DFT results

Calculations on Cl substituting for Se (site 2 of 5) in TaSn4Se10 (P-3m1) (1 in 30) with rVV10 yield a substitution energy E_sub of -1.1 eV.
Calculations on Bi substituting for Mn in TlCuMnSe2 (I-4m2) (1 in 5) with PBEsol+DMFT (remark: not the ground state) yield a largest long-lived d-shell local moment in the paramagnetic state of 4.691 μB and a maximum short-time (τ = 0) d-shell moment of 4.725 μB.
With MGGAC, we obtain for CaMg₂NZn (P4/mmm) an electronic density of states near the Fermi level (within about 0.4 eV) of 0.418 states/eV per atom.
With HSE, we obtain for Ag₂F₅Zn (Cmcm) (remark: doubtful: it includes the strain energy of another functional's geometry) a formation energy from the elements of -1.5 eV atom⁻¹.
Calculations on Ag₁₀Cu₅Fe (I4mm) (far pair) with DFT-LDA (remark: doubtful: it includes the strain energy of another functional's geometry) yield a pair binding energy (negative = bound) of 0.240 eV.
With r2SCAN+rVV10, we obtain for a substitutional As impurity at the S site (site 1 of 5) in Cd₅S₅SeZn (Cm) (6.67% As) a net spin magnetic moment per cell of 1 μB and a largest local magnetic moment (spin contribution) of 0.300 μB.
With r²SCAN, we obtain for a neutral missing Te atom in a sheet of MoSe₂Te₂W (36-atom cell, from the pure elements) a formation energy E_f of 2.5 eV.
With r2SCAN+D3(BJ), we obtain for a substitutional As impurity at the S site (site 4 of 4) in NbS₈Ta₂W (Pmm2) (1 in 32) a substitution energy E_sub of 2.5 eV.